DFT results

[PBEsol] monoclinic InGa5As3Sb3 (space group Cm): formation enthalpy = -0.17 eV per atom
[r²SCAN+rVV10] AA-stacked graphite (C), neutral H in an interstitial position, 72 atoms/cell: computed gap between the highest occupied and lowest unoccupied levels = 0.000 eV
[PBEsol] rhombohedral RhPt3Sb8 (space group R-3): bulk elastic modulus = 122 GPa
[WC] CaAuIn (space group Pnma), (100) surface, 7.3 Å film: computed bandgap energy = 0.00 eV
[v2-sregTM] trigonal Hf3VC2As2 (space group P3m1), neutral vacant Hf site (site 3 of 3), 32 atoms/cell: near-Fermi-level density of states (DOS, window half-width ≈ 0.4 eV) = 0.464 states/eV per atom
[HSE06] CaPd2Sn, (001) surface slab, thickness t ≈ 11 Å (ordered-cell indices), Cd substitution at the outermost Ca sites: computed bandgap energy = 0.00 eV
[mTASK] NiAs-type MgTe (space group P63/mmc), substitutional Sn impurity at the Mg site, substituted fraction x = 1/24: computed max. energy gap near E_F = 2.485 eV, computed gap between the highest occupied and lowest unoccupied levels = 2.485 eV; vs experiment: undoped MgTe (phase not stated): band gap = 3.49 eV
[r²SCAN] tetragonal Ca2Pd3Sb4 (space group I4/mmm), neutral vacant Sb site (next to 2 Pd), 36 atoms/cell: largest displacement magnitude among host-lattice atoms = 0.146 Å